GaAs (F-43m): calculated and measured properties

Lattice thermal conductivity at 300 K: calculated: Boltzmann equation in PET-MAD, on a structure that the potential relaxed and DFT didn't, by the Boltzmann equation in a learned potential 36.52 W/(m K) | expt.: 0.46 W/(cm K), or 46 W/(m K) (thermal conductivity, high resistivity); 44 W/(m K) (thermal conductivity, zincblende, 298 K)